DFT results

compound	symmetry	system	method	remark	apparent carrier concentration from the magnitude of the mean Hall coefficient at 295 K [×10²² cm⁻³]	μ_H(295 K) per nm of mean free path [cm²/Vs]
La7Os4C9	C2/m, No. 12	r²SCAN geometry, b < c < a setting	HSE06 + Boltzmann transport with a constant mean free path	the same calculation in r2SCAN missed its lab check	0.699	1.27
cubic NiAs2	-	r2SCAN-relaxed structure	r2SCAN + spin-orbit coupling + Boltzmann transport with a constant mean free path	the same calculation in r2SCAN missed its lab check	0.361	4.71
LuNi2B2C	I4/mmm, No. 139	r2SCAN-relaxed structure	PBEsol + Boltzmann transport with a constant mean free path	the same calculation in r2SCAN missed its lab check	2.22	2.86
Zr5Ge3	P6_3/mcm, No. 193	r2SCAN-relaxed structure	r2SCAN + spin-orbit coupling + Boltzmann transport with a constant mean free path	the same calculation in r2SCAN missed its lab check	3.18	0.771
Mo2N	I4_1/amd, No. 141	r2SCAN-relaxed structure	r2SCAN + Boltzmann transport with a constant mean free path	this method missed its lab check; the lattice has imaginary phonons at 295 K in one or more functionals	4.18	1.83
CaZn5	P6/mmm, No. 191	r2SCAN-relaxed structure	PBEsol + Boltzmann transport with a constant mean free path	the same calculation in r2SCAN missed its lab check	5.46	0.971
CsCl-type LaZn	Pm-3m	r2SCAN structure	LAK + Boltzmann transport with a constant mean free path	the same calculation in r2SCAN missed its lab check; the lattice has imaginary phonons at 295 K in one or more functionals	6.04	0.830
Sr4In2N	I4_1/amd, No. 141	r2SCAN-relaxed structure	r2SCAN + Boltzmann transport with a constant mean free path	this method missed its lab check; so anisotropic that a polycrystal's value can lie far from the mean	0.374	4.09
CaGa	Cmcm, No. 63	r2SCAN-optimized geometry with lattice parameters a < c < b	LAK + Boltzmann transport with a constant mean free path	the same calculation in r2SCAN missed its lab check; the lattice has imaginary phonons at 295 K in one or more functionals; so anisotropic that a polycrystal's value can lie far from the mean	1.34	2.56
Lu2Zn17	R-3m, No. 166	r2SCAN-relaxed structure	PBEsol + Boltzmann transport with a constant mean free path	the same calculation in r2SCAN missed its lab check; the mean Hall coefficient's sign depends on the scattering that is assumed	3.06	1.09
TaRuB	Pmma, No. 51	r²SCAN geometry, b < c < a setting	r2SCAN + spin-orbit coupling + Boltzmann transport with a constant mean free path	the same calculation in r2SCAN missed its lab check; so anisotropic that a polycrystal's value can lie far from the mean	1.54	2.90
C15 Al2Lu	-	r2SCAN-relaxed structure	LAK + Boltzmann transport with a constant mean free path	the same calculation in r2SCAN missed its lab check	2.02	2.21
Pd5ZnSe	P4/mmm, No. 123	r2SCAN-relaxed structure	r2SCAN + Boltzmann transport with a constant mean free path	this method missed its lab check; the bands' parts of the mean Hall coefficient nearly cancel, so unequal scattering could change even its sign	1.76	1.22
YNiAl2	Cmcm, No. 63	r2SCAN-optimized geometry with lattice parameters a < c < b	LAK + Boltzmann transport with a constant mean free path	the same calculation in r2SCAN missed its lab check; so anisotropic that a polycrystal's value can lie far from the mean	2.63	1.35
Ta5Ga3	I4/mcm, No. 140	r2SCAN-relaxed structure	HSE06 + Boltzmann transport with a constant mean free path	the same calculation in r2SCAN missed its lab check; so anisotropic that a polycrystal's value can lie far from the mean	0.897	3.12
BaAg2	P6/mmm	r2SCAN structure	LAK + Boltzmann transport with a constant mean free path	the same calculation in r2SCAN missed its lab check	0.784	3.46